formula, space group, case, method, remark, ΔEf [eV]
AcHLiSb, "P3m1, #156", "neutral vacant hydrogen site (Va_H), 32-atom cell, chemical potentials of the pure elements", HSE06 hybrid DFT, doubtful: it includes the strain energy of another functional's geometry, 0.97
Ni5Sc4Zn, "P4/mmm, #123", "neutral vacant zinc site (Va_Zn), 40-atom cell, chemical potentials of the pure elements", DFT (PBEsol), -, 1.91
AlGa5Sb6, "Pmm2, #25", "neutral interstitial hydrogen atom (H_i), 24-atom cell, chemical potentials of the pure elements", HSE06 hybrid DFT, doubtful: it includes the strain energy of another functional's geometry, 1.84
Ga2LaNiRh, "P4/nmm, #129", "neutral rhodium on the nickel site (Rh_Ni), 30-atom cell, chemical potentials of the pure elements", PET-OMat-S (machine-learned potential), -, -0.53
Cs2PSe5, "P-1, #2", "neutral vacant selenium site (Va_Se) (site 5 of 5), 32-atom cell, chemical potentials of the pure elements", DFT-LDA, doubtful: it includes the strain energy of another functional's geometry, 0.46
NbVB, I4/mmm, "neutral Nb vacancy, 30-atom cell, from the pure elements", HSE06 hybrid DFT, doubtful: it includes the strain energy of another functional's geometry, 6.59
As5Ga6Sb, "P3m1, #156", "neutral vacant gallium site (Va_Ga) (site 6 of 6), 36-atom cell, chemical potentials of the pure elements", MACE-MPA-0+D3(BJ) (machine-learned potential), -, 2.83
ordered Ta0.5Nb0.5As, "Imm2, #44", "neutral tantalum on the niobium site (Ta_Nb), in-plane biaxial strain of -2.4%, (001)-oriented ({001} in the tetragonal setting), supercell size 36 atoms, elemental reference states", HSE06 hybrid DFT, doubtful: it includes the strain energy of another functional's geometry, 0.31
Ga2AlSb3, Cm, "neutral Ga vacancy, 36-atom cell, from the pure elements", SevenNet-0 (machine-learned potential), -, 1.21
CuRh3Y2, "R-3m, #166", "neutral vacant copper site (Va_Cu), 24-atom cell, chemical potentials of the pure elements", PET-MAD-S 1.6 (machine-learned potential), -, 2.05
Al3Ta4, "P6/mmm, #191", "neutral interstitial nitrogen atom (N_i), Al-rich case, periodic cell with 28 atoms", r2SCAN meta-GGA, -, -0.78
Cd3S7Zn4, "Cm, #8", "neutral vacant sulfur site (Va_S) (site 4 of 7), 28-atom cell, chemical potentials of the pure elements", HSE06 hybrid DFT, doubtful: it includes the strain energy of another functional's geometry, 2.57
AgMgPdPt, "Pmmm, #47", "neutral platinum on the silver site (Pt_Ag), 32-atom cell, chemical potentials of the pure elements", MACE-MPA-0 (machine-learned potential), -, -0.41
ordered MoSi0.5Ge1.5, "Cm, #8", "neutral vacant silicon site (Va_Si), 36-atom cell, chemical potentials of the pure elements", r2SCAN meta-GGA, -, 2.26
AlBa3N3, "P63/m, #176", "neutral aluminum self-interstitial (Al_i), 42-atom cell, chemical potentials of the pure elements", r2SCAN+D4, -, -0.15
Hf3S6Se4Zr2, "P3m1, #156", "neutral vacant hafnium site (Va_Hf) (next to 6 S), 45-atom cell, chemical potentials of the pure elements", r2SCAN+D3(BJ), -, 7.88
LaAl4, I4/mmm, "neutral B interstitial, 25-atom cell, La-rich", BEEF-vdW, -, 1.84
BrCl5Rb2V, "I4mm, #107", "neutral vacant bromine site (Va_Br), 36-atom cell, chemical potentials of the pure elements", vdW-DF-cx, doubtful: it includes the strain energy of another functional's geometry, 1.79
Nb3SnS6, P6322, "neutral S-on-Sn antisite, 40-atom cell, from the pure elements", MACE-MPA-0 (machine-learned potential), -, 1.70
CrHfPt6, "P4/mmm, #123", "neutral vacant platinum site (Va_Pt) (next to 2 Cr, 2 Hf and 8 Pt), 32-atom cell, chemical potentials of the pure elements", PET-OMat-S (machine-learned potential), -, 1.89
PtPd2In, P4/mmm, "neutral In-on-Pt antisite, 32-atom cell, from the pure elements", r2SCAN meta-GGA, -, -0.76
BaGaPZn2, "I4mm, #107", "neutral vacant phosphorus site (Va_P), 25-atom cell, chemical potentials of the pure elements", HSE06 hybrid DFT, doubtful: it includes the strain energy of another functional's geometry, 2.14
Al7As3InP5, "Cm, #8", "neutral interstitial copper atom (Cu_i), 32-atom cell, chemical potentials of the pure elements", HSE06 hybrid DFT, doubtful: it includes the strain energy of another functional's geometry, 2.09
Cd5S2SeTe2, "Cm, #8", "neutral vacant sulfur site (Va_S) (site 1 of 2), 30-atom cell, chemical potentials of the pure elements", DFT-LDA, doubtful: it includes the strain energy of another functional's geometry, 3.29